DFT results

formula, symmetry, system, method, result
AlGaAs2(010) surface, No. 8, t_film = 6.0 Å, HSE06@PBE, calculated bandgap energy 0.8 eV
Cd2HgSeTe2, P3m1, "(11-20) surface, 4.5 Å film", GGA-PBE, E_vac − E_CBM 3.6 eV
Ga8TeSe7, No. 156, "neutral vacant Se site (site 1 of 7), 48-atom host supercell", PBE+D3(BJ), mean radial displacement of the defect's first coordination shell (positive outward) -0.337 Å; largest displacement of a host atom 0.339 Å
Ni3Fe2(100) surface, No. 12, t_film = 7.1 Å, GGA-PBEsol, surface energy σ 2.7 J m-2